Calculated properties

Formula & Space group & System & Theory & Result \\
\hline
Al3Ga2As2Sb2P & Cm & - & LDA & V/N 24 Å3/atom \\
ThCr2Si2-type Pd2BaAs2 & - & (100) surface plane, 6.8 Å film & PET-OMat-S (machine-learned potential) & γ_surf 0.6 J m⁻² \\
TiRu2Nb & Fm-3m & (110) surface plane, 8.7 Å film & r2SCAN & vacuum work function 4.5 eV \\
PbGe & F-43m & (110) surface plane, 11.4 Å film & PBE & γ_surf 0.5 J m⁻² \\